r²SCAN run on In5GaN5As (Cm) finished: minimum first-shell coordination distance d_min of Ga = 2.019 angstrom, maximum first-shell bond length around gallium = 2.110 angstrom
HSE06+D3 run on InGa3Te2Se2 (Cm) finished: minimum first-shell coordination distance d_min of Ga = 2.480 angstrom, maximum first-shell bond length around gallium = 2.628 angstrom
rev-vdW-DF2 run on GaAs5 (Cc) finished: minimum first-shell coordination distance d_min of Ga = 2.459 angstrom, maximum first-shell bond length around gallium = 2.498 angstrom
r²SCAN run on Cu2ZnGa2S5 (Cm) finished: minimum first-shell coordination distance d_min of Ga = 2.255 angstrom, maximum first-shell bond length around gallium = 2.331 angstrom
HSE06 run on Ga2STe2 (Imm2), -0.75% biaxial strain parallel to (100) (remark: doubtful: two programs disagree under PBEsol) finished: minimum first-shell coordination distance d_min of Ga = 2.223 angstrom, maximum first-shell bond length around gallium = 2.223 angstrom
HSE06+D3 run on GaSF (P3m1), under an applied pressure of 0.5 GPa (remark: doubtful: two programs disagree under rVV10) finished: minimum first-shell coordination distance d_min of Ga = 1.759 angstrom, maximum first-shell bond length around gallium = 1.759 angstrom
HSE06 run on InGa3Al4As8 (C2) finished: minimum first-shell coordination distance d_min of Ga = 2.455 angstrom, maximum first-shell bond length around gallium = 2.485 angstrom
HSE06+D3 run on FeGaI6 (Cm) finished: minimum first-shell coordination distance d_min of Ga = 2.490 angstrom, maximum first-shell bond length around gallium = 2.672 angstrom
r²SCAN run on Ga3BP2Sb2 (Cm) finished: minimum first-shell coordination distance d_min of Ga = 2.341 angstrom, maximum first-shell bond length around gallium = 2.658 angstrom
PBEsol run on In2GaAs3 (C2/m), -2% biaxial strain parallel to (001) (remark: doubtful) finished: minimum first-shell coordination distance d_min of Ga = 2.724 angstrom, maximum first-shell bond length around gallium = 3.299 angstrom
r²SCAN run on InGaSbAs (Cm) finished: minimum first-shell coordination distance d_min of Ga = 2.474 angstrom, maximum first-shell bond length around gallium = 2.721 angstrom